Calculated properties

| crystal | system | functional | remark | thermodynamic threshold (T = 0 K) [eV] |
|---|---|---|---|---|
| gas-phase ion-pair dissociation e⁻ + AlHBr → AlBr⁺ + H⁻ + e⁻ | - | B2GP-PLYP-D3(BJ)//ωB97X-D3(BJ) | not checked against measurements | 9.92 |
| gas-phase ion-pair formation e⁻ + Mo(NMe2) → Mo⁺ + NMe2⁻ + e⁻ | - | CCSD(T)//ωB97X-D3(BJ) | not checked against measurements | 8.81 |
| gas-phase dissociative ionization e⁻ + MoEtCl3 → MoEtCl2 + Cl⁺ + 2 e⁻ | - | r²SCAN-D4//ωB97X-D3(BJ) | not checked against measurements | 16.99 |
| the gas-phase dissociative electron attachment e⁻ + OsS3 → OsS2⁻ + S | - | B2GP-PLYP-D3(BJ)//ωB97X-D3(BJ) | not checked against measurements; includes a large, rough spin-orbit shift | 2.53 |
| dissociative electron ionisation of an isolated InCl2(OH2) molecule into InCl2⁺, neutral H2O and 2 outgoing electrons | - | B2GP-PLYP-D3(BJ)//ωB97X-D3(BJ) | not checked against measurements | 8.72 |
| gas-phase ion-pair dissociation e⁻ + Si2Br6 → SiBr3SiBr2⁺ + Br⁻ + e⁻ | parent molecule: hexabromodisilane | ωB97M-V//ωB97X-D3(BJ) | not checked against measurements | 7.82 |
| gas-phase dissociative electron attachment e⁻ + GeCl(NMe2) → Ge(NMe2)⁻ + Cl | - | ωB97M-V//ωB97X-D3(BJ) | not checked against measurements; a ground state's spin is unsure | 3.95 |
| electron-induced heterolytic dissociation MnCl(CO)5 → MnCl(CO)4⁻ + CO⁺ in the gas phase | - | ωB97M-V//ωB97X-D3(BJ) | not checked against measurements | 13.19 |